Computed values

Formula & Space group & Functional & Remark & Result \\
\hline
V4MnRu & Cmmm & r2SCAN+SOC & - & MAE per unit volume 0.19 MJ/m³; magnetic anisotropy energy (MAE) 0.018 meV per magnetic atom \\
triclinic Cl8 Cu2 Mn1 Pb1 & P-1, no. 2 & r2SCAN+U+rVV10 & - & mean atomic volume 24 A^3/atom \\
monoclinic Li1 Sb1 Sn2 Te4 & P2/m, no. 10 & r2SCAN+rVV10 & - & Fermi-level DOS including spin-orbit effects 0.11 per eV per atom \\
orthorhombic Ba2 Sn1 Te5 & Pnma, no. 62 & r2SCAN+rVV10 & - & formation enthalpy -1.2 eV atom⁻¹ \\
LaRu2Zn2B & P4/mmm & r²SCAN & - & interband part of Im ε(ω) at a photon energy of 3 eV 14; interband part of Im ε(ω) at a photon energy of 5 eV 5.6 \\
La4Rh3 & R-3m & r²SCAN & - & CIELAB lightness L* 75; colour parameter a* 1; CIELAB b* (+ yellow, − blue) 0.00; CIE 1976 a,b chroma 1 \\
triclinic La3 O7 Ta1 & P-1, no. 2 & r²SCAN & - & ratio of bulk to shear moduli (K/G) 2.13; longitudinal elastic wave velocity (vl) 5.85 km s⁻¹; transverse sound velocity 3.14 km s⁻¹; vm 3.51 km s⁻¹; Debye temperature 421 K; minimum lattice thermal conductivity 1.1 W/m-K \\
tetragonal La2 Pt2 Sr1 & P4/mbm, no. 127 & r²SCAN & - & average QTAIM atomic volume of Sr 24.0 Å³; average QTAIM atomic volume of La 24.4 Å³; average QTAIM atomic volume of Pt 32.9 Å³ \\
K2HgBr2F2 & I4/mmm & r2SCAN+rVV10 & - & calculated energy band gap 2.4 eV \\
orthorhombic La2 P1 Pt3 & Fmmm, no. 69 & r²SCAN & - & D(EF) 0.39 per eV per atom \\
Li2Fe3SbO8 & P63mc & r2SCAN+U & - & first-neighbor distance r(Li–O) 1.80 angstrom; first-neighbor distance r(Fe–O) 1.95 angstrom; first-neighbor distance r(Sb–O) 1.99 angstrom \\
monoclinic Mg1 O8 S2 Sn1 & C2/m, no. 12 & r²SCAN & - & electron occupation of the 2p subshell per oxygen atom 4.9; occupied O 2p band centre relative to the VBM -3.49 eV \\
BaGaON & Pca21 & r²SCAN & - & formation enthalpy -1.6 eV atom⁻¹ \\
Rb3AgSi4 & Pmmn & HSE06 & - & calculated direct gap Eg^dir 1.94 eV; calculated band-gap energy (incl. SOC) 1.72 eV \\
tetragonal Ga1 Pd3 Si4 Sr2 & P-4m2, no. 115 & r²SCAN & - & bulk elastic modulus 98 GPa \\
orthorhombic Ag6 Cu1 Mg5 & Immm, no. 71 & r²SCAN & - & formation enthalpy -0.1 eV atom⁻¹ \\
rhombohedral H4 Se1 Tm2 & R-3m, no. 166 & r²SCAN & 4f levels left out & calculated energy band gap 1.5 eV \\
monoclinic Mg1 Mn4 S8 Zn1 & C2/m, no. 12 & r²SCAN & - & net magnetization 0.0 Bohr magnetons per atom \\
tetragonal Au1 Fe1 Pt6 & P4/mmm, no. 123 & r2SCAN+SOC & - & MAE per unit volume 1.28 MJ/m³; magnetic anisotropy energy (MAE) 0.97 meV per magnetic atom; anisotropy field 6.4 T; magnetic hardness parameter κ 2.54; upper limit of the energy product 49 kJ/m³; spin contribution to the magnetization 0.50 T \\
tetragonal Ca4 Sc1 Te5 & I4/mmm, no. 139 & r2SCAN+rVV10 & - & width of the energy range where the principal components of Re ε differ in sign 0.33 eV; interband ε2 averaged over 800–2500 nm 3.9 \\
tetragonal As2 Mg1 Ru2 & I4/mmm, no. 139 & r²SCAN & - & ρλ product along the least favorable axis 21.2 ×10⁻¹⁶ Ω m² \\
hexagonal Hf1 Sc1 Ti1 & P-6m2, no. 187 & r²SCAN & - & Fermi-level DOS projected onto Sc 3d orbitals (per eV per Sc atom) 0.52; Fermi-level DOS projected onto Hf 5d orbitals (per eV per Hf atom) 0.65; Fermi-level DOS projected onto Ti 3d orbitals (per eV per Ti atom) 0.92 \\
cubic Fe1 Ge1 O6 Sr2 & Fm-3m, no. 225 & r2SCAN+U & - & first-neighbor distance r(Ge–O) 1.89 angstrom; first-neighbor distance r(Fe–O) 1.95 angstrom; first-neighbor distance r(Sr–O) 2.72 angstrom \\
monoclinic Cs2 Mn1 Pu2 Se6 & C2/m, no. 12 & r2SCAN+rVV10 & - & formation enthalpy -1.5 eV atom⁻¹ \\